Simulation summary

La on W's site in W2C [P-31m] was studied in PBEsol on r2SCAN geometries (remark: not checked against measurements), where its solution energy (against bulk La and bulk W) equals 3.17 eV.
Substitutional Sb on the Si site in Ni$_{2}$Si (dinickel silicide) [Pnma, No. 62] was studied in DFT (r2SCAN) (remark: not checked against measurements), where its solution energy (against bulk Sb and bulk Si) equals 2.22 eV.
Within PBEsol on rescaled r2SCAN geometries, I trapped at a vacancy of Hf in HfN [Fm-3m] (I next to 6 N and 12 Hf, including the vacancy's formation, I taken from HI with release of H2, removed Hf referred to the pure element) (remark: not checked against measurements) is found to have a solution energy (without zero-point energy) of 9.07 eV and a solution energy (with zero-point energy from r2SCAN) of 9.08 eV.
an extra Ir atom in amorphous GeSe (charge -1, Fermi level at mid-gap, mean over cells' lowest sites) was studied in HSE06 on r2SCAN geometries (remark: not checked against measurements; a learned potential made the glass), where its solution energy (against a free Ir atom) equals -7.18 eV.
Within optB86b-vdW on r2SCAN geometries, substitutional Ni on the Al site in intermetallic OsAl [Pm$\bar{3}$m, No. 221] (chemical-potential range limited by precipitation of the pure elements or by vacancies forming spontaneously, without other compounds as competing phases) (remark: not checked against measurements) is found to have a solution energy (Os-rich, Ni from bulk Ni) of 0.65 eV and a solution energy (Al-rich, Ni from bulk Ni) of 1.39 eV.
Within PBEsol on r2SCAN geometries, an extra Ag atom in amorphous InGaZnO4 (charge +1, Fermi level at mid-gap, mean over cells' lowest sites) (remark: not checked against measurements; a learned potential made the glass) is found to have a solution energy (against bulk Ag) of 0.16 eV and a solution energy (against a free Ag atom) of -2.93 eV.
Within RPBE, a B interstitial in Ni (nickel) [Fm$\bar{3}$m, No. 225] (ferromagnetic state, energetically preferred site, 6-fold Ni-coordinated B, B$_{2}$H$_{6}$ as B source and H$_{2}$ as by-product) (remark: this method missed its lab check on heats of solution) is found to have a solution energy (without zero-point energy) of 0.27 eV and a solution energy (with zero-point energy) of -0.04 eV.
Within DFT (r2SCAN), an O interstitial in PtAl$_{2}$ (platinum dialuminide) [Fm$\bar{3}$m, No. 225] (energetically preferred site: O bonded to 3 Al, host Pt pushed off lattice sites, O from H$_{2}$O, H$_{2}$ released) (remark: not checked against measurements; the lowest interstitial has a host atom off its site, which may take a high barrier to reach; in the undisturbed crystal it would dissolve less, bind to vacancies more strongly and perhaps move faster) is found to have a solution energy (without zero-point energy) of 0.15 eV and a solution energy (with zero-point energy) of -0.09 eV.
Within optB86b-vdW on r2SCAN geometries, a substitutional Ca atom in Al (aluminium) [Fm$\bar{3}$m, No. 225] (remark: not checked against measurements) is found to have a solution energy (against bulk Ca) of 0.18 eV.
Substitutional Ga on the N site in TaN (tantalum(III) nitride) [P$\bar{6}$m2, No. 187] (chemical-potential range limited by precipitation of the pure elements or by vacancies forming spontaneously, without other compounds as competing phases) was studied in optB86b-vdW on r2SCAN geometries (remark: not checked against measurements; may not be converged with the cell's size), where its solution energy (Ta-rich, Ga from bulk Ga) equals 5.74 eV and its solution energy (N-rich, Ga from bulk Ga) equals 8.41 eV.
Substitutional Ca on the Al site in AuAl$_{2}$ (gold dialuminide) [Fm$\bar{3}$m, No. 225] was studied in DFT (r2SCAN) (remark: not checked against measurements; may not be converged with the cell's size), where its solution energy (against bulk Ca and bulk Al) equals 0.81 eV.
Substitutional Ag on the Al site in intermetallic ScAl [Pm$\bar{3}$m, No. 221] was studied in DFT (r2SCAN) (remark: not checked against measurements), where its solution energy (against bulk Ag and bulk Al) equals 0.43 eV.